First-principles data

At the PBEsol level, HgCdCs₄Br₂ in Amm2, no. 38 shows a compression modulus of 8 GPa.

According to PET-OMat-S (machine-learned potential), TaNb in Fd-3m has a compression modulus of 175 GPa.

According to r2SCAN, ScSrTe₃ in C2/m, no. 12 has a compression modulus of 29 GPa.

According to PET-OMat-S+D3(BJ) (machine-learned potential), ordered SrTe₀.₂₅Se₀.₇₅ in R3̄m, no. 166 has a compression modulus of 42 GPa.

At the PET-OMAD-S (machine-learned potential) level, Sc₃Na₂RbTe₆ in Cm, no. 8 shows a compression modulus of 32 GPa.

According to HSE12s, Mo₂WTa₃ in P4/mmm, no. 123 has a compression modulus of 257 GPa.

According to SevenNet-l3i5 (machine-learned potential), Au₃Ag₃O₄ in R3̄m, no. 166 has a compression modulus of 43 GPa.

At the PBEsol level, HgAg₂GeTe₄ in I4̄2m, no. 121 shows a compression modulus of 47 GPa.